Simulation summary

Within r2SCAN, Zn substituting for Ga (next to 3 As and 1 P) in Ga3Al3PAs5 (Pmm2) (1 in 6) is found to have a substitution energy E_sub of 1.0 eV.

A vanadium dopant on a Ta site (site 1 of 3) in monoclinic tantalum molybdenum carbide Ta6MoC7 (C2/m, monoclinic) (1 in every 18 substituted) was studied in TM (remark: doubtful: it includes the strain energy of another functional's geometry), where its substitution energy E_sub equals 0.5 eV.

Within MACE-MPA-0 (machine-learned potential), a vanadium dopant on a Nb site in tetragonal Nb-In compound Nb2In (I4/mmm, tetragonal) (1 in every 18 substituted) is found to have a substitution energy E_sub of 0.1 eV.

Within r2SCAN, a Te dopant on a Sb site (site 2 of 4) in triclinic AlIn5As2Sb4 (P1, triclinic) (1 in every 12 substituted) (remark: doubtful: the k-mesh, or the interpolation on it, may be too coarse) is found to have a substitution energy E_sub of -0.1 eV.

Within MACE-MPA-0 (machine-learned potential), a Fe dopant on a Si site in D88 Ti5Si3 (1 in every 12 substituted) is found to have a substitution energy E_sub of 2.0 eV.

Within r2SCAN+rVV10, a Hf dopant on a Ti site in orthorhombic TiSiC2 (Pmc21, orthorhombic) (1 in every 8 substituted) is found to have a substitution energy E_sub of 0.0 eV.

Te substituting for Sb (next to 4 Ga) in Ga3AlSb4 (Amm2) (1 in 16) was studied in r2SCAN+D4 (remark: doubtful: it includes the strain energy of another functional's geometry), where its substitution energy E_sub equals 0.5 eV.

Within r2SCAN+SOC, Mg substituting for Sr in BaSr2Ca3 (P4/mmm) (1 in 8) (remark: doubtful: it includes the strain energy of another functional's geometry) is found to have a substitution energy E_sub of 0.1 eV.

A Si dopant on an As site (site 1 of 2) in monoclinic B5N3As2 (Cm, monoclinic) (1 in every 6 substituted) was studied in LDA (remark: doubtful: it includes the strain energy of another functional's geometry), where its substitution energy E_sub equals -0.7 eV.

Within MS1, Al substituting for In (site 1 of 8) in In4P3Sb (P1) (1 in 16) (remark: doubtful: it includes the strain energy of another functional's geometry) is found to have a substitution energy E_sub of -0.7 eV.

Within r2SCAN+SOC, S substituting for P (site 2 of 2) in In6NP4As (R3) (1 in 8) (remark: doubtful: it includes the strain energy of another functional's geometry) is found to have a substitution energy E_sub of -0.2 eV.

Within vdW-DF3-opt1, Rh substituting for Bi (site 2 of 2) in GeBi4Te7 (P-3m1) (1 in 16) (remark: doubtful: it includes the strain energy of another functional's geometry) is found to have a substitution energy E_sub of 0.6 eV.